[a mean-field microkinetic model on RPBE//rev-vdW-DF2 (worse than guessing on published processes)] thermal ALD of Mo on Mo(110) using MoO2Br2 and Al(CH3)3, doses: 10 Pa for 2 s then 100 Pa for 10 s, with 5 s purges (remark: this model missed its lab check; saturation is unsure, as dense layers rebuild the surface; no growth of Mo, with solid Al2O3 favoured; that may be false, as this functional puts deposition too far uphill): net areal density of Mo atoms added per cycle at 400 °C = 0.044 atoms/nm²